Simulation summary

- LaRb<sub>2</sub>CsI<sub>6</sub> (R3): LDA V/N 49.7 Å³ per atom